Simulation summary

At the r2SCAN+rVV10 level, Cd3MgBr8 [R-3m] shows an energy per unit area required to peel a layer from the bulk of 12.1 meV/Å^2, a layer exfoliation energy (ΔE_exf) of 54 meV/atom, a monolayer E_vac − E_VBM of 7.59 eV and an E_vac − E_CBM (monolayer) of 3.52 eV.
At the HSE06 hybrid DFT level, the (1 1 1) surface of half-Heusler SnPtTi (top layer Ti, then Pt, from the bulk band edges) shows an EA of 2.92 eV.